Computed values

PBEsol run on TaPt2Ag (space group I4/mmm) (remark: without LO-TO splitting) finished: top optical phonon = 190 cm⁻¹
PBEsol run on tetragonal HgZnPb2Bi4 (space group I-4) (remark: without LO-TO splitting) finished: top optical phonon = 161 cm⁻¹
MACE-MPA-0 (machine-learned potential) run on tetragonal Ba2IrZnN (space group P4/mmm), -2% [110] uniaxial strain (remark: without LO-TO splitting) finished: top optical phonon = 450 cm⁻¹
r2SCAN run on orthorhombic Ca2SnO4 (space group Imma) (remark: without LO-TO splitting) finished: top optical phonon = 610 cm⁻¹
LDA run on orthorhombic TaSi (space group Cmcm) (remark: without LO-TO splitting) finished: top optical phonon = 474 cm⁻¹
PET-OMAD-S (machine-learned potential) run on rhombohedral RbTlSn2Cl6 (space group R3) (remark: without LO-TO splitting) finished: top optical phonon = 246 cm⁻¹
PBEsol run on trigonal Cd3Zn3S2Te4 (space group P3m1), +3.38% shear, axes [1-100] and [0001] (remark: without LO-TO splitting) finished: top optical phonon = 307 cm⁻¹
HSE06+D3(BJ) run on orthorhombic SiTe (space group Cmc2_1), -2% biaxial strain parallel to (010) (remark: without LO-TO splitting) finished: top optical phonon = 560 cm⁻¹
PET-OMat-S (machine-learned potential) run on Mg2Zn3SSe4 (space group R3m) (remark: without LO-TO splitting) finished: top optical phonon = 337 cm⁻¹
HSE06 run on orthorhombic Ba2BiSb2 (space group Immm) (remark: without LO-TO splitting) finished: top optical phonon = 126 cm⁻¹
r2SCAN run on orthorhombic CuIr3 (space group Cmmm), -1.2% [100] uniaxial strain (remark: without LO-TO splitting) finished: top optical phonon = 225 cm⁻¹
r2SCAN run on rhombohedral RbAgBr2 (space group R-3m) (remark: without LO-TO splitting) finished: top optical phonon = 117 cm⁻¹
r2SCAN run on LaBiAl2O6 (space group Imm2), +1.5% uniaxial strain along [100] (remark: without LO-TO splitting) finished: top optical phonon = 757 cm⁻¹
r2SCAN run on orthorhombic NiAgCu3 (space group Imm2), +1.5% biaxial strain parallel to (001) (remark: without LO-TO splitting) finished: top optical phonon = 249 cm⁻¹
PBEsol run on rhombohedral CoPdGe4 (space group R-3m), -2% biaxial strain parallel to (0001) (remark: without LO-TO splitting) finished: top optical phonon = 240 cm⁻¹
rVV10 run on monoclinic GaBr (space group C2/m) (remark: doubtful: differences from other cells or methods may come from unequal k-meshes, smearings or other settings; without LO-TO splitting) finished: top optical phonon = 297 cm⁻¹
r2SCAN run on tetragonal Ba2SrNSb (space group P4/mmm), in the Ba2SrNBi lattice (remark: without LO-TO splitting) finished: top optical phonon = 138 cm⁻¹
r2SCAN run on monoclinic CaMnS2O8 (space group C2/m) (remark: without LO-TO splitting) finished: top optical phonon = 1239 cm⁻¹
HSE06 run on tetragonal K2SeI4 (space group I4/mmm) (remark: without LO-TO splitting) finished: top optical phonon = 141 cm⁻¹
r2SCAN run on ZnSnF6 (space group R-3), +3% biaxial strain in the (0001) plane, other dimensions held (remark: without LO-TO splitting) finished: top optical phonon = 619 cm⁻¹
MACE-MPA-0 (machine-learned potential) run on orthorhombic Ti2VSn (space group Ama2) (remark: without LO-TO splitting) finished: top optical phonon = 288 cm⁻¹
r2SCAN run on tetragonal TaNbRu4Pt2 (space group I4/mmm) (remark: without LO-TO splitting) finished: top optical phonon = 245 cm⁻¹
PBEsol run on TiVAl2 (space group I4/mmm) (remark: without LO-TO splitting) finished: top optical phonon = 340 cm⁻¹
HSE06 run on CsMgSbBr6 (space group P312), at 3 GPa (remark: without LO-TO splitting) finished: top optical phonon = 269 cm⁻¹
PBEsol run on GeSi5C2 (space group Pmm2), +3.6% uniaxial strain along [100] (remark: doubtful: it relaxed to a cell whose proportions differ from the given one's by over 8%; without LO-TO splitting) finished: top optical phonon = 645 cm⁻¹
PBEsol run on orthorhombic PtAgCu2 (space group Cmmm) (remark: without LO-TO splitting) finished: top optical phonon = 241 cm⁻¹
EAM (force field) run on rhombohedral Ta4W (space group R-3m), -4.5% [11-20] uniaxial strain (remark: without LO-TO splitting) finished: top optical phonon = 170 cm⁻¹
r2SCAN run on Ti2NiAl3 (space group P3m1), on the lattice of Ti2AgAl3 (remark: without LO-TO splitting) finished: top optical phonon = 277 cm⁻¹
PBEsol run on hexagonal Pt6Ge2S (space group P-62m) (remark: without LO-TO splitting) finished: top optical phonon = 255 cm⁻¹
PBEsol run on tetragonal BaMgZnGa2 (space group I-4m2), +2% [110] uniaxial strain (remark: without LO-TO splitting) finished: top optical phonon = 233 cm⁻¹
HSE06 run on B2 RhAl (space group Pm-3m) (remark: without LO-TO splitting) finished: top optical phonon = 284 cm⁻¹
Stillinger-Weber (force field) run on CdZn2SeTe2 (space group I-4m2) (remark: without LO-TO splitting) finished: top optical phonon = 302 cm⁻¹